DFT results

| Crystal | Symmetry | System | Theory | Remark | Result |
|---|---|---|---|---|---|
| CCHCH2O* + O* → CCHCHO* + OH* step on the (111) surface of Pt | - | - | harmonic transition-state theory on rev-vdW-DF2 | this method missed its lab check on barriers | log10 of the forward rate constant in site⁻¹ s⁻¹ at 200 °C and unit coverages 2.1; log10 of the forward rate constant in site⁻¹ s⁻¹ at 300 °C and unit coverages 4.0; log10 of the forward rate constant in site⁻¹ s⁻¹ at 400 °C and unit coverages 5.4; common logarithm of the rate constant of the back reaction in s⁻¹ per site, at 300 °C and unit coverages -1.6 |
| OH⁻ attack on a GeH2F-SiH3 cluster representing SiGe with Ge–Si bond rupture in aqueous medium | - | explicit solvation by 3 further H2O, 1 mol dm⁻³ etchant, by an associative mechanism | ωB97M-V/C-PCM//B3LYP-D4 | this method missed its lab check; no saddle was found, so a constrained structure stands in for it; in ωB97M-V/SMD it lies below a neighboring minimum, so is no barrier from that side | free energy of the Ge–O bond-forming transition state TS1 relative to the isolated reactants at 25 °C 30.6 kJ/mol |
| F diffusion along the coincidence interface of Rh(111) with bcc Ta(110) | - | matched at 6:5 surface cells, rotated by 19.5°, Ta strained by -0.4% and -2.4% | RPBE | the same calculation in r2SCAN missed its lab check; an idealized interface; the defect probably lies lower away from the interface | energy penalty for interstitial occupancy by F relative to its most stable state there 0.62 eV |
| monoclinic hafnium oxide | - | Ag-for-Hf substitution (Ag_Hf), charge +2, spin 1/2, about C1 symmetry, nucleus: O with 1 Ag at 2.10 Å and 3 Hf at 2.23 to 2.50 Å, 2.56 Å from the atom with the most spin | HSE06 | - | ¹⁷O isotropic hyperfine coupling constant -15.3 MHz; A_dip(¹⁷O) (A∥ = A_iso + 2A_dip) -10.4 MHz; ¹⁷O nuclear quadrupole coupling e²Qq/h -7.78 MHz; electric field gradient asymmetry parameter 0.22; Voronoi atomic spin population ρ 0.077 electrons; PAW-sphere s spin population of the atom 0.002 electrons |
| hydroxylated (0001) surface of wurtzite ZnO with 5.6 bridging OH groups per nm² | - | C atom (in C9H17N2Zr; bonded to 3 H and N; one of 4 alike) of the adsorbed product of the step O-H* + ZrCp(NMe2)3 → O-Zr(C5H5)(NMe2)2* + HNMe2, surface coverage 0.92 nm⁻² | r²SCAN+rVV10 | the slab has an unscreened polarization field; the product may have lower forms | smallest bond length d(C–H) 1.09 Å; d_max(C–H) 1.11 Å; C–N bond length 1.47 Å; vertical position with respect to the top non-H surface atom prior to adsorption 1.4 Å |
| Cl loss from adsorbed CoCl2 to give CoCl* and Cl* on Al/Co-terminated CoAl(110) with 14.3 atoms/nm² of predeposited Al | - | cell cross-section 0.91 nm^2 | optB88-vdW//rev-vdW-DF2 | the same calculation in rev-vdW-DF2 missed its lab check on clean surfaces' barriers; the surface itself rearranges; an adsorbed state may be short-lived | reverse reaction barrier with respect to separately adsorbed products 0.36 eV |
| the reaction SiH3Cl* → SiH2Cl* + H* on Si-terminated C54-TiSi2(111) precovered with 1.7 C6H6 per nm² | - | 1.82 nm² cell | r²SCAN+rVV10//rev-vdW-DF2 | not checked against measurements; a pose with a barely broken bond is lower; an adsorbed state may be short-lived | ΔEr (each adsorbed species calculated separately) -0.46 eV |
| Zn4SeS3 | P-43m | P on S's site, an ordered alloy | HSE06 | not checked against measurements | emission FWHM at 300 K for electron capture in charge state 0 0.38 eV |
| MoSi2 | I4/mmm | dissolved Os, rich limits set by the pure elements or spontaneous vacancies, ignoring other compounds | optB86b-vdW on r²SCAN geometries | the same calculation in r2SCAN missed its lab check; may not be converged with the cell's size; this route is in doubt | equilibrium activation energy Q for diffusion via Mo vacancies in the Mo-rich limit, measured from its lowest-energy site 9.34 eV; Q (V_Mo mechanism, equilibrium, Si-rich, from the most stable site) 7.96 eV |
| niobium disilicide | P6222 | vacancy-assisted Cu migration, substitutional on the Nb site, paired with a Nb vacancy, chemical potentials limited by the elemental phases or spontaneous vacancy formation, competing compounds neglected | r²SCAN | this method missed its lab check; an upper bound; diffusion in real samples may be far faster | Q with thermal equilibrium vacancies (Nb-rich limit) 8.31 eV; Q with thermal equilibrium vacancies (Si-rich limit) 6.71 eV |
| shorted metal-ferroelectric-metal structure of Pca2_1 Hf0.5Zr0.5O2(001) with O-terminated RuO2(100) as top and bottom electrodes | - | 8 cation planes thick, ordered alloy, rutile RuO2 strained to fit the film, abrupt single-domain model, polarization counted from cubic fluorite, polarized from bottom to top, with one O moved from the film's outermost layer into the electrode at the top interface, one per 79 Å², neutral cell | PBEsol on r²SCAN+rVV10 geometries | the same calculation in r2SCAN+rVV10 missed its lab check; the film became distorted at an interface | reaction energy for oxygen transfer from the film into the electrode 4.66 eV |
| reaction H2* + F* → HF* + H* on Al-terminated D023-ZrAl3(110) | - | - | harmonic transition-state theory on RPBE//rev-vdW-DF2 | no saddle was found on the path | log10 of the forward rate constant in site⁻¹ s⁻¹ at 200 °C and unit coverages -5.5; log10 of the forward rate constant in site⁻¹ s⁻¹ at 300 °C and unit coverages -2.6; log10 of the forward rate constant in site⁻¹ s⁻¹ at 400 °C and unit coverages -0.5; common logarithm of the rate constant of the back reaction in s⁻¹ per site, at 300 °C and unit coverages 11.7 |